Computed values

Calculations on a free-standing (111) film of 5 cation layers cut from polar orthorhombic (Pca21) ZrO2 (polar axis c, with 5 H2O taken up on each face per 46 Å² cell) with PBEsol on r2SCAN+rVV10 geometries (remark: not checked against measurements) yield a bulk energy of the parent phase with respect to monoclinic P21/c bulk of 52.3 meV per cation.
Calculations on a free-standing (001) film of 4 cation layers cut from polar orthorhombic (Pca21) HfO2 (polar axis c, with 2 × (O replaced by 2 F) on each face per 26 Å² cell, faces named by its polarization as cut) with HSE06 on r2SCAN+rVV10 geometries (remark: not checked against measurements) yield a bulk energy of the parent phase with respect to monoclinic P21/c bulk of 72.4 meV per cation.
With r2SCAN on r2SCAN+rVV10 geometries, we obtain for a substrate-free Hf0.5Zr0.5O2 film 6 cation layers thick, cut parallel to the (110) plane of the tetragonal P42/nmc crystal (indexing cell: 3.6 × 3.6 × 5.2 Å, cation order: alternating Hf/Zr planes, HCl coverage: 1 per 26 Å² cell on each face) (remark: not checked against measurements) a bulk energy of the parent phase with respect to monoclinic P21/c bulk of 114.1 meV per cation.